{"formula": "6-atom Sn cluster on bare C54-TiSi₂(001)", "case": "most stable isomer not lying flat on the surface", "xc": "r2SCAN+rVV10", "remark": "the thin slab distorts; the surface is metastable, as it has a lower form", "shortest Sn-Sn distance within the cluster [Å]": 2.95, "shortest distance to a surface Si atom [Å]": 2.65, "net Bader charge on the cluster [e]": -0.32, "net Hirshfeld spin moment on the cluster [μB]": 0.0, "adhesion energy against the free cluster frozen in this shape (positive if bound) [eV]": 9.88}
{"formula": "3-atom Sn nanocluster on the CH₃-capped Si(111) surface, one CH₃ per top Si atom", "case": "lowest-energy structure lying parallel to the surface", "xc": "r2SCAN+rVV10", "remark": "may include a change of the surface itself", "shortest Sn-Sn distance within the cluster [Å]": 2.83, "shortest distance to a surface H atom [Å]": 3.33, "net Bader charge on the cluster [e]": 0.05, "net Hirshfeld spin moment on the cluster [μB]": 1.9, "adhesion energy against the free cluster frozen in this shape (positive if bound) [eV]": 0.35}